First-principles data

Task: estimate the LAK on r2SCAN geometries result for an O atom (bonded to 1 In and 3 Zn at 1.97 to 2.10 Å) in amorphous In-Zn oxide (In:Zn = 1:5) (defect-free, quenched sample 6) (remark: such values missed their lab check; a learned potential made the glass).
Answer: ¹⁷O quadrupole coupling constant (C_Q) 2.47 MHz

Q: What does HSE06 give for substitutional aluminum on the silicon site in 4H-SiC (Si_h site, net magnetic moment 1 μB when the charge is 0 and 0 μB when it is -1) (remark: from an extrapolated curve; such values missed their lab check)?
A: The reorganization energy in charge state 0, from the optimized geometry of charge state -1 is 0.14 eV and the Huang–Rhys factor on the q = 0 potential energy surface, starting from the q = -1 structure is 1.9.